amorphous InGaZnO_x (In/Ga/Zn molar ratio 2/2/1), Ga atom (bonded to 4 O; 3.97 Å from the defect) at interstitial H (charge -1; as H on metal; nearest metals Ga at 1.6 Å, In at 2.5 Å, Zn at 3.3 Å, Zn at 3.3 Å and In at 3.3 Å) by r2SCAN (remark: not checked against measurements; a learned potential made the glass; usually not the lowest form at this charge; without the cell's charged background, about 0.2 eV higher per unit of positive charge; with the core hole its sign may differ) → initial-state Ga 1s binding-energy shift (relative to its element's mean in the defect-free film) -0.23 eV, initial-state Ga 1s binding-energy shift (relative to the same atom without the defect) -0.08 eV
hydrogenated amorphous silicon nitride (SiN:H) with 20% H (modelled as Si44N62H26), reaction Si-H + NH3 → Si-NH2 + H2 of one molecule with one Si-H bond, at one 1.48 Å bond picked as typical, with the attacked Si bonded to H at 1.48, N at 1.73, N at 1.74 and N at 1.81 Å, and the leaving H to 1 Si by PBE0-D3(BJ) on r2SCAN+rVV10 geometries (remark: not checked against measurements; the glass is a bond-switching model; includes a lasting rearrangement of the glass) → energy of the molecule beside the bond before it reacts (relative to the free gas and the empty glass) -0.28 eV
rutile SnO2 (space group P4_2/mnm, no. 136), vacancy-Nb pair (VSn–NbSn), charge -3, atom: O with 1 Nb at 1.82 Å and 1 Sn at 2.00 Å, 1.8 Å from the defect by HSE06 ΔSCF on r2SCAN geometries (remark: such values missed their lab check) → core-level O 1s binding-energy shift (relative to the perfect crystal) -1.47 eV
amorphous Al2O3 surface with an OH density of 7.2 nm⁻², reaction O-H* + MoO2Cl2 → O-MoO2Cl* + HCl at a full inhibitor layer of pyrrole (bound by pyrrole + OH* → C4H4N* + H2O; 2.7 per nm²), 1.11 nm² cell, gas at 10 Pa by transition-state theory on r2SCAN+rVV10 (remark: not checked against measurements; one patch of a glass that a learned potential made; the slab has a lower form; with estimated vibrations) → Arrhenius activation energy of the reaction from the adsorbed state (400 °C) 1.21 eV, log10 of the prefactor of the reaction from the adsorbed state in s⁻¹ (400 °C) 13.2, log10 of the rate constant of the reaction from the adsorbed state in s⁻¹ (400 °C) 4.2, log10 of the reverse rate constant in s⁻¹ (400 °C) 10.3, log10 of the reaction probability per collision (400 °C) -5.6
GaAs (space group F-43m, no. 216), interstitial zinc at the 30° Shockley partial with an arsenic core, Burgers vector 1/6⟨112⟩, line along ⟨110⟩, glide plane (111), core structure: glide set, with its core atoms paired along the line, one defect per 16.0 Å of line by HSE06 on r2SCAN geometries (remark: not checked against measurements) → most stable charge state (at the core, Fermi level at mid-gap) 0.00 e, most stable charge state (in the bulk, Fermi level at mid-gap) 2 e, transition level above the bulk valence band (+2/0, in the bulk) 0.78 eV
Si-O bond breaking by HF + H3O⁺ (aqueous, SiO_xN_y cluster model Si(NH2)3-OSiH3), 3 further explicit waters, etchant at 1 mol/L, its parts already together, an alternative to the lowest path found, associative path by r2SCAN-D4/SMD//B3LYP-D4 (remark: this method missed its lab check) → Gibbs energy barrier at 25 °C (largest rise from the reactants or any minimum reached first) 99.0 kJ/mol
amorphous InGaZnO_x (In/Ga/Zn molar ratio 1/1/2), O atom (bonded to 1 In and 2 Ga; 3.37 Å from the defect) at interstitial H (charge +1; as a hydroxyl; nearest metals Zn at 2.2 Å, Zn at 2.5 Å, In at 2.6 Å, In at 2.8 Å and In at 2.8 Å) by HSE06 on r2SCAN geometries (remark: such values missed their lab check; a learned potential made the glass) → quadrupole coupling C_Q of ¹⁷O -4.12 MHz
Ge (Fd-3m) with Bi on 3.12% of the Ge sites (1.4×10²¹ cm⁻³), periodic array of neutral dopants, at the undoped r2SCAN lattice, no spin-orbit coupling, conduction band edge taken at L by HSE06 on r2SCAN geometries (remark: this method missed its lab check; the sampled k-points may miss some valleys) → rise of the absorption edge (undoped host with as many electrons in jellium) 0.553 eV, optical effective mass (undoped host with as many electrons in jellium) 0.201 m_e, unscreened plasma energy (undoped host with as many electrons in jellium) 3.07 eV
NH2* → NH* + H* step on an Ru(0001) surface pre-dosed with 9.8 NH per nm², 1.02 nm² cell by harmonic transition-state theory on r2SCAN+rVV10//rev-vdW-DF2 (remark: the same calculation in rev-vdW-DF2 missed its lab check on clean surfaces' barriers; the layer rearranges into a higher form than its reference, and a lower one may exist; the barrier may be too high, as the path starts above the reactants' lowest state) → log10 of the forward rate constant in s⁻¹ (200 °C) 2.4, log10 of the forward rate constant in s⁻¹ (300 °C) 4.3, log10 of the forward rate constant in s⁻¹ (400 °C) 5.6
gas-phase protolysis IrCp(CO)2 + CH3OH → Ir(CH3O)(CO)2 + CpH by PBE0-D3(BJ)//ωB97X-D3(BJ) (remark: the same calculation in ωB97M-V missed its lab check on transition metals' reaction enthalpies) → reaction enthalpy at 298 K 157.2 kJ/mol
CH3C* dissociation into CH3* and C* on Mo(110) by non-spin-polarized r2SCAN+rVV10//rev-vdW-DF2 (remark: the same calculation in rev-vdW-DF2 missed its lab check; these minima needn't be the lowest) → forward barrier from the local minimum just before the transition state 1.501 eV, reverse barrier from the local minimum just after the transition state 1.371 eV
H-capped silicon (100)-(2×1) surface, one H on each atom of the dimers, reaction Si-H* + SiH3(NSi2H6) → Si-NSi2H6* + SiH4, 1.18 nm² cell by optB88-vdW//r2SCAN+rVV10 (remark: r2SCAN+rVV10 missed its lab check on barriers; the saddle covers only part of the step) → activation barrier (from the adsorbed state) 1.69 eV, transition-state energy (relative to the separated reactants) 1.11 eV